Calculated properties

According to LDA, InTe2 (C2/m) has a DOS within ~0.2 eV of EF of 0.356 states/eV per atom.

According to LDA, LaCo4Si (Cmmm) has a calculated band-gap energy of 0.00 eV.